Computed values

Pb3Ge2Si (P3m1, no. 156)
functional: PBEsol
remark: without LO-TO splitting
highest-frequency Γ mode without LO–TO splitting: 285 cm-1

Zn3TeN4 (I-42m, no. 121)
functional: PBEsol
remark: without LO-TO splitting
highest-frequency Γ mode without LO–TO splitting: 658 cm-1

Mn2Ge (P63/mmc, no. 194), +1% (0001) biaxial strain
functional: HSE06
remark: doubtful; without LO-TO splitting
highest-frequency Γ mode without LO–TO splitting: 210 cm-1

HfRuC (P-62m)
functional: PET-OMAD-S (machine-learned potential)
remark: without LO-TO splitting
highest-frequency Γ mode without LO–TO splitting: 456 cm-1

W3VN4 (P3m1)
functional: PBEsol
remark: without LO-TO splitting
highest-frequency Γ mode without LO–TO splitting: 748 cm-1

PdIn (Pm-3m), +1.6% uniaxial strain along [110]
functional: PBEsol
remark: without LO-TO splitting
highest-frequency Γ mode without LO–TO splitting: 152 cm-1

nickel monoaluminide (NiAl) (Pmmn, no. 59)
functional: PBEsol
remark: without LO-TO splitting
highest-frequency Γ mode without LO–TO splitting: 384 cm-1

H-phase Ti2AlN, +2% strain applied along the [1-100] axis
functional: PBEsol
remark: without LO-TO splitting
highest-frequency Γ mode without LO–TO splitting: 618 cm-1

V5Mo2 (I4/mmm, no. 139)
functional: r²SCAN
remark: without LO-TO splitting
highest-frequency Γ mode without LO–TO splitting: 290 cm-1

dititanium nitride (Ti2N) (P-3m1, no. 164), under +3.6% shear between [11-20] and [1-100]
functional: PBEsol
remark: without LO-TO splitting
highest-frequency Γ mode without LO–TO splitting: 626 cm-1

In2Ga2AsP3 (R3m, no. 160), external pressure of 1 GPa
functional: PBEsol
remark: without LO-TO splitting
highest-frequency Γ mode without LO–TO splitting: 465 cm-1

GaSCl (P21/m, no. 11)
functional: r2SCAN+D3(BJ)
remark: without LO-TO splitting
highest-frequency Γ mode without LO–TO splitting: 442 cm-1

MoCo2 (Cmcm)
functional: PBEsol
remark: without LO-TO splitting
highest-frequency Γ mode without LO–TO splitting: 294 cm-1

Cd3Zn2Se2Te3 (R3m), +1.5% biaxial strain in the (0001) plane, other dimensions held
functional: PET-OMat-S (machine-learned potential)
remark: without LO-TO splitting
highest-frequency Γ mode without LO–TO splitting: 199 cm-1

AgCu2AsSe4 (Pmn21, no. 31), at the lattice parameters of AgCu2AsS4
functional: r²SCAN
remark: without LO-TO splitting
highest-frequency Γ mode without LO–TO splitting: 225 cm-1

Mg4Pd2GaAl (P-6m2, no. 187)
functional: PBEsol
remark: without LO-TO splitting
highest-frequency Γ mode without LO–TO splitting: 322 cm-1

HfZnBi (I4/mmm, no. 139), at the lattice parameters of TiZnBi
functional: PET-OMat-S (machine-learned potential)
remark: without LO-TO splitting
highest-frequency Γ mode without LO–TO splitting: 181 cm-1

Cu2InAlS4 (I-42m, no. 121), -1.5% strain applied along the [001] axis
functional: HISS
remark: without LO-TO splitting
highest-frequency Γ mode without LO–TO splitting: 464 cm-1

Ga4Al3As3Sb4 (R3m, no. 160), at the lattice parameters of Ga4Al3P3Sb4
functional: PET-OMAD-S (machine-learned potential)
remark: without LO-TO splitting
highest-frequency Γ mode without LO–TO splitting: 375 cm-1

SbRh3 (Pm-3m, no. 221)
functional: PBEsol+SOC
remark: without LO-TO splitting
highest-frequency Γ mode without LO–TO splitting: 234 cm-1

ZrGaAl2 (I4/mmm, no. 139), external pressure of 10 GPa
functional: rVV10
remark: without LO-TO splitting
highest-frequency Γ mode without LO–TO splitting: 333 cm-1

Bi2STeCl2 (P3m1, no. 156)
functional: HSE06+D3
remark: without LO-TO splitting
highest-frequency Γ mode without LO–TO splitting: 252 cm-1

La2SeF2Cl2 (R-3m, no. 166)
functional: rVV10
remark: without LO-TO splitting
highest-frequency Γ mode without LO–TO splitting: 313 cm-1

ZrTa2C (Cmmm, no. 65), -1% (001) biaxial strain
functional: PET-OMat-S (machine-learned potential)
remark: without LO-TO splitting
highest-frequency Γ mode without LO–TO splitting: 702 cm-1